Task: estimate the r2SCAN result for Cu3 Ga1(0 2 1) surface (Pmmn, no. 59).
Answer: work function Φ 4.71 eV

Task: estimate the r2SCAN result for the (112) surface of Ti2Ni2Ga (P42/mnm) (no spin).
Answer: work function Φ 4.05 eV

Task: estimate the r2SCAN result for Al2 Cu1 Mn1(1 1 4) surface (I4/mmm, no. 139).
Answer: work function Φ 4.14 eV

Task: estimate the r2SCAN result for vanadium digermanide(0001) surface (P6222, no. 180).
Answer: work function Φ 4.31 eV